Computed values

| crystal | system | functional | remark | effective activation energy of defect diffusion, charge state +2, 100 to 400 °C [eV] | common logarithm of the pre-exponential diffusion constant D₀ in cm² s⁻¹, charge state +2, 100 to 400 °C |
|---|---|---|---|---|---|
| V_O in a-InGaZnO4 (cooling rate 3 K/ps) | 168-atom model no. 6 | HSE06 (relaxed in HSE06) + transition-state theory with r2SCAN prefactors | a learned potential made the glass; not checked against measurements | 1.42 | -1.5 |